Calculated properties

Crystal & Space group & System & Theory & Result \\
\hline
iron(III) oxide (0001) & R$\bar{3}$c & slab thickness = 8.8 Å & PBE+U & density of states within about 0.2 eV of the Fermi level 0.272 states/eV per atom; spin polarisation near the Fermi level 88.97 %; largest spin moment on one atom 4.106 μB \\
Mg$_{2}$SnGeO$_{6}$ & R3 & - & DFT-PBE & lattice constant a 5.180 Å; lattice constant c 14.02 Å \\